Simulation summary

* H_i defect in amorphous In-Ga-Zn oxide, cation ratio In:Ga:Zn = 10:1:1, 177-atom supercell, sample 1: DD-PBE0 + transition-state theory with r2SCAN prefactors (remark: a learned potential made the glass; the activation energy is too high, to judge by measurements; the highest saddle's energy is only estimated) activation energy of the defect's diffusivity (charge +1, 100 to 400 °C) 1.71 eV, log10 of the diffusivity's Arrhenius prefactor in cm²/s (charge +1, 100 to 400 °C) -0.5